surface-hydroxylated m-ZrO₂(1̄11) (4.5 OH_br/nm²), Mg atom (bonded to 5 C, and to 2 O of the surface) of intact adsorbed MgCp2, adsorption density 0.75 nm⁻² | PBEsol ΔSCF on r²SCAN+rVV10 geometries (remark: its lab check passed, but had no case like this; partly dissociated, with a bond stretched by over 18%; its calibration, in a metal, may not carry over; a bond of the surface opens) | Mg 2p3/2 BE (vs. E_vac of the adsorbate-free surface, one-point calibration to experiment): 54.65 eV
bare β-Si3N4(0001), Mg atom (in C5H5Mg; bonded to 2 C, and to 3 N and Si of the surface) of reacted MgCp2 (split into C5H5Mg (on N and Si) and C5H5 (on Si)), coverage 0.67 per nm² | r²SCAN ΔSCF on r²SCAN+rVV10 geometries (remark: its lab check passed, but had no case like this; the surface is metastable, as it has a lower form; its calibration, in a metal, may not carry over; other products may be lower) | Mg 2p3/2 BE (vs. E_vac of the adsorbate-free surface, one-point calibration to experiment): 56.19 eV